With r²SCAN+rVV10, we obtain for Cu₃P₂S₈ (P-3m1) a log moment slope with log volume of 0.00 and a hydrostatic bulk modulus of 21.0 GPa. Calculations on tin difluoride (C2/m) with r²SCAN+rVV10 shifted to the HSE06 gap yield a refractive index at long wavelengths of 1.87, an electronic permittivity of 3.49, a refractive index at 589 nm of 1.93, a birefringence at long wavelengths of 0.156, a birefringence at 589 nm of 0.196 and a Abbe number of 19. Calculations on MnRh₂Sr₂ (Immm) with r²SCAN + spin-orbit coupling yield a magnetic anisotropy constant of 0.94 MJ/m³ and a magnetic anisotropy energy of 0.68 meV per magnetic atom. Calculations on InN₃Ti₄ (P6₃/mmc) with r²SCAN yield an electrons per atom (filled shells, In 5s) of 1.1, a band centre from the Fermi level (filled shells, In 5s) of -6.02 eV, an electrons per atom (filled shells, In 5p) of 2.3, a band centre from the Fermi level (filled shells, In 5p) of -3.40 eV, an electrons per atom (filled shells, Ti 3d) of 2.6 and a band centre from the Fermi level (filled shells, Ti 3d) of -3.16 eV. With r²SCAN, we obtain for Nb₂Rh₃Ti (Cmmm) a volume of 15.4 Å³/atom. Calculations on BiMgO(AsO4) (P-1) with r²SCAN yield a mean Bader charge (Bi) of 1.96 e, a mean Bader charge (Mg) of 1.77 e, a mean Bader charge (As) of 2.83 e and a mean Bader charge (O) of -1.31 e. With r²SCAN+rVV10, we obtain for C₂₆H₃₂F₂S₂ (P-1) an elastic constant (C24) of 2.2 GPa, an elastic constant (C25) of -0.5 GPa, an elastic constant (C26) of 1.0 GPa, an elastic constant (C34) of -0.8 GPa, an elastic constant (C35) of -3.5 GPa and an elastic constant (C36) of 1.4 GPa. Calculations on Co₈V₅ (R-3m) with r²SCAN yield a resistivity times mean free path along worst axis of 43.1 ×10⁻¹⁶ Ω m² and a spin polarisation of current of 31 %.